Computed values

According to MACE-MPA-0+D3(BJ) (machine-learned potential), Bi2CsMg4Sb (space group #123) has an E_f of -0.39 eV/atom.

At the HSE06 level, BaPdS2 (space group #63) (-2% biaxial strain parallel to (001)) shows a longest Ba bond length in the first coordination shell of 3.433 angstrom and a strain component in the direction normal to (001) of 1.231 %.